DFT results

## CoIrF₆ [R-3], at 3 GPa
r²SCAN results
remark: without LO-TO splitting
maximum zone-center phonon frequency (no LO-TO splitting): 562 1/cm

## B₃AlP₃As [Amm2], at 1.5 GPa
LDA results
remark: without LO-TO splitting
maximum zone-center phonon frequency (no LO-TO splitting): 713 1/cm

## BaSrSnO₄ [Cmcm]
GGA-PBEsol results
remark: without LO-TO splitting
maximum zone-center phonon frequency (no LO-TO splitting): 738 1/cm

## ScPdGaAl₄ [P4/mmm]
PET-MAD-S 1.6 (machine-learned potential) results
remark: without LO-TO splitting
maximum zone-center phonon frequency (no LO-TO splitting): 344 1/cm

## Sn4PbGeSi2 [Cm], +3% biaxial strain in the (001) plane
r²SCAN results
remark: without LO-TO splitting
maximum zone-center phonon frequency (no LO-TO splitting): 340 1/cm

## LaNiPdAs₂ [I-4m2], +0.5% biaxial strain in the (110) plane
MACE-MPA-0 (machine-learned potential) results
remark: without LO-TO splitting
maximum zone-center phonon frequency (no LO-TO splitting): 210 1/cm

## La₂Ni₈AlSi [Immm]
SevenNet-0 (machine-learned potential) results
remark: without LO-TO splitting
maximum zone-center phonon frequency (no LO-TO splitting): 359 1/cm

## In3Al2P3As2 [Imm2], +2% biaxial strain in the (001) plane, other dimensions held
PET-MAD-S 1.6 (machine-learned potential) results
remark: without LO-TO splitting
maximum zone-center phonon frequency (no LO-TO splitting): 406 1/cm

## GaAlSb₂ [Pmc2₁]
LDA results
remark: without LO-TO splitting
maximum zone-center phonon frequency (no LO-TO splitting): 326 1/cm

## Ra₂YBiO₆ [C2/m]
PET-MAD-S 1.6 (machine-learned potential) results
remark: without LO-TO splitting
maximum zone-center phonon frequency (no LO-TO splitting): 634 1/cm

## Lu2RuNi3 [R-3m], -3.6% biaxial strain in the (10-10) plane, other dimensions held
GGA-PBEsol results
remark: without LO-TO splitting
maximum zone-center phonon frequency (no LO-TO splitting): 353 1/cm

## Mg2PN3 [Cmc21], +1% uniaxial strain along [001], other dimensions held
r²SCAN+D3(BJ) results
remark: without LO-TO splitting
maximum zone-center phonon frequency (no LO-TO splitting): 1008 1/cm

## RuO₂ [P4₂/mnm], +3% biaxial strain in the (110) plane, other dimensions held
GFN1-xTB (tight binding) results
remark: without LO-TO splitting
maximum zone-center phonon frequency (no LO-TO splitting): 506 1/cm
measured: unstrained RuO2 (rutile, P42/mnm): highest zone-centre phonon 716 cm⁻¹ (single crystal, B2g, highest of Raman-active modes only, Raman scattering)

## In₅NP₂As₂ [R3m], at 1 GPa
r²SCAN results
remark: without LO-TO splitting
maximum zone-center phonon frequency (no LO-TO splitting): 515 1/cm

## Mg₅ZnO₆ [P-6m2]
GGA-PBEsol results
remark: without LO-TO splitting
maximum zone-center phonon frequency (no LO-TO splitting): 618 1/cm

## Mg₂CdZnO₄ [P-4m2]
GGA-PBEsol results
remark: without LO-TO splitting
maximum zone-center phonon frequency (no LO-TO splitting): 606 1/cm